DFT results

We ran DFT-HSE06 on an O vacancy near the interface of the (001) face of monoclinic HfO2 on amorphous SiO2 (6.2 Å into the amorphous SiO2 from interface 1, at a site bonded to 2 Si) (remark: one site in one model; a metastable level; this method missed its lab check) and found that its vertical level above valence band of monoclinic HfO2 (charge +1 to 0) is 3.22 eV, its relaxation energy after the vertical transition (charge +1 to 0) is 2.08 eV, its vertical level above valence band of monoclinic HfO2 (charge 0 to +1) is 0.16 eV, its relaxation energy after the vertical transition (charge 0 to +1) is 0.99 eV and its mass-weighted displacement ΔQ between the charge states (+1/0) is 2.4 amu^½ Å.